First-principles data

Sn2SeO3 [R-3m] by PBEsol => Hill-averaged shear modulus G_H 42.96 GPa, Hill-averaged Young's modulus 108.6 GPa, elastic modulus C11 129.8 GPa, elastic modulus C12 42.99 GPa, elastic modulus C13 47.76 GPa